Calculated properties

DFT (PBEsol) gives a Zn-on-Al substitution in AlB2N3 (space group P6_3mc, hexagonal) (12.5% Zn doping) (remark: doubtful) a net spin magnetic moment per cell of 0.360 Bohr magnetons and a largest atomic spin magnetic moment of 0.065 Bohr magnetons.
DFT (PBEsol) predicts that the stannite copper cadmium germanium sulfide (100) surface (5.5 Å thick layer) has an ionisation energy of 5.5 eV.
DFT (PBEsol) gives Zn substituting for Cu in La2Cu2O5 (space group Pbam) (1 in 8) an energy of substitution of -1.1 eV.
DFT (PBEsol) predicts that MnFe2Al (space group I4/mmm, tetragonal) has an a of 3.959 Å and a unit-cell parameter c of 5.588 Å.